Computed values

PBEsol predicts that RP-phase Sr$_{3}$Ti$_{2}$O$_{7}$ co-doped with 1 La and 1 Na at the Sr site per 2 f.u. (lowest arrangement found, stress-free, space group P1, the ideal Ruddlesden-Popper cell's axes a ≤ b, single domain at 0 K and fixed strain) (remark: the same calculation in r2SCAN+rVV10 missed its lab check; the cell is polar, so this may be a frozen ferroelectric's response) has a lowest principal static k-value of 22.1, a principal static dielectric constant ε$_{2}$ (ε$_{1}$ ≤ ε$_{2}$ ≤ ε$_{3}$) of 109 and a largest principal zero-frequency dielectric constant of 140. DD-PBE0 predicts that the self-trapped-hole peroxide state (q = +2) in a-In-Ga-Zn-O with In:Ga:Zn = 3:1:1 (remark: a learned potential made the glass; not checked against measurements, and a related check on crystals missed) has a standard deviation of the transition level ε(+2/0) over sites at the valence band maximum of 0.16 eV and a site-to-site standard deviation of the +2/0 thermodynamic transition level measured from the valence band maximum (sites at the valence band edge) of 0.12 eV. PBE0-D3(BJ)//ωB97X-D3(BJ) predicts that gaseous MoO(Me-amd)⁺ (singlet, cation of: (N,N'-dimethylacetamidinato)oxomolybdenum) has a singlet–triplet electronic energy gap (E$_{T}$ − E$_{S}$) of 0.08 eV. r²SCAN gives an In atom (bonded to 6 O; 3.31 Å from the defect) at interstitial H (charge -1; as a hydroxyl; nearest metals Zn at 2.4 Å, Zn at 2.4 Å, Zn at 2.5 Å, In at 2.8 Å and In at 2.9 Å) in amorphous In-Ga-Zn oxide (In:Ga:Zn = 3:1:2) (remark: such values missed their lab check, which had only other elements; a learned potential made the glass; metals trap two of the electrons, and in HSE06 such forms are almost never as stable as charge +1) a C_Q (e²qQ/h) of ¹¹⁵In of 132 MHz and an electric-field-gradient (EFG) asymmetry η of 0.60. transition-state theory on rev-vdW-DF2//r2SCAN+rVV10 gives HfI4 adsorbed on a full inhibitor layer of acetylacetone (enol) (bound by Hacac + OH* → C5H7O2* + H2O; 3.3 per nm²), less one molecule per cell, on amorphous HfO$_{2}$ surface bearing 6.7 OH groups per nm² (1.19 nm² surface unit cell, gas-phase pressure of 10 Pa) (remark: not checked against measurements; one patch of a glass that a learned potential made; with estimated vibrations) a lg θ$_{eq}$ for molecular adsorption at 250 °C, with no reactions considered of -5.3. ωB97M-V//ωB97X-D3(BJ) gives gaseous AlF(NH2) (name: amidofluoroaluminium) an aluminum 3s content of the orbital containing the added electron in the relaxed negative ion of 54 %, an aluminum 3p content of the orbital containing the added electron in the relaxed negative ion of 23 %, a fluorine 2p content of the orbital containing the added electron in the relaxed negative ion of 4 %, a fraction of the relaxed anion's excess-electron orbital outside the occupied free-atom shells of 9 % and a r$_{rms}$ (added-electron orbital, anion at its optimized geometry) of 2.0 Å. r²SCAN predicts that a nearest-neighbor Hf$_{Si}$–B$_{Si}$ pair in α-quartz SiO$_{2}$ (in the q = -1 charge state) has an O Bader charge (one atom, 3.2 Å from the defect center) of -1.46 e, a Si Bader charge (one atom, 3.2 Å from the defect center) of 3.22 e, a Si Bader charge (one atom, 3.5 Å from the defect center) of 3.22 e, a Si Bader charge (one atom, 3.7 Å from the defect center) of 3.22 e, a Si Bader charge (one atom, 3.8 Å from the defect center) of 3.22 e and a Si Bader charge (one atom, 4.1 Å from the defect center) of 3.22 e. r2SCAN+rVV10 predicts that MoO2Cl2 adsorbed on a full inhibitor layer of 1,2,4-triazole (bound by triazole + NH2* → C2H2N3* + NH3; 3.4 per nm²), less one molecule per cell, on amorphous Si$_{3}$N$_{4}$, surface groups: 4.3 NH$_{2}$/nm² + 4.3 NH/nm² (surface cell area 1.16 nm²) (remark: not checked against measurements; one patch of a glass that a learned potential made; the slab has a lower form) has a molecular ΔE$_{ads}$ (negative for binding) of -1.45 eV. r2SCAN+rVV10 predicts that the reaction HfCl4 → HfCl3* + Cl* at a full inhibitor layer of ethanol (bound by EtOH → C2H5O* + ½ H2; 5.4 per nm²) on bare Co(0001) (1.47 nm² cell) (remark: the inhibitors move aside, over an unknown barrier) has a transition-state Hf–Cl distance (reacting atoms) of 2.92 Å and a transition-state Cl–Co distance (reacting atoms) of 2.29 Å. HSE06 on r2SCAN+rVV10 geometries gives a vacancy of O at the 180° domain wall on (100) in polar orthorhombic (Pca21) ZrO2 (with the tetragonal pattern reversed and the polar layers in register, charge +2, defect at (0.25, 0.75, 0.25) of the non-polar parent's cell, 3-fold O site, one defect per 51 Å² of wall) (remark: not checked against measurements; the wall slides freely from some places; the wall is held partway through a step, so it depends on the defects' spacing; uncorrected for its images' field, which can attract the wall) a binding energy between defect and domain wall, E$_{b}$ > 0 for attraction of 1.183 eV. HSE06 on r2SCAN geometries gives the recoil ejection of GeH from the surface of Si0.5Ge0.5(100), with OH on each dimer's Si and H on its Ge, on alternate sides of the row (kick along the outward normal to the group GeH as a whole, which has 1 Ge-Ge and 2 Ge-Si bonds to the surface and whose Ge lies 2.12 Å below the highest atom, 1.22 nm² cell at 0 K) (remark: not checked against measurements) an energy cost of removing a neutral GeH group with both fragment and surface held rigid of 6.17 eV. r²SCAN gives the Σ5 (210)[001] symmetric tilt grain boundary in rock-salt HfN (remark: not checked against measurements) a separation energy of 2.78 J m⁻².